First-principles data

## Mo substituting for Ru in amorphous Ru50Ti50, mean value over the sites sampled
RPBE on r2SCAN geometries results
remark: the same calculation in r2SCAN missed its lab check; a learned potential made the glass; sites were chosen for an easy hop of the host's atom
activation energy of the vacancy hop relative to Ru's own (barrier difference less binding): 0.01 eV

## Al on Ru's site in amorphous Ru72B28, mean over sites
r2SCAN results
remark: this method missed its lab check; a learned potential made the glass; some hops differ from the host atom's; sites were chosen for an easy hop of the host's atom
activation energy of the vacancy hop relative to Ru's own (barrier difference less binding): -0.50 eV

## V on Ru's site in amorphous Ru50Ta50, mean over sites
PBEsol on r2SCAN geometries results
remark: the same calculation in r2SCAN missed its lab check; a learned potential made the glass; only 1 site gave a value; sites were chosen for an easy hop of the host's atom
activation energy of the vacancy hop relative to Ru's own (barrier difference less binding): 0.01 eV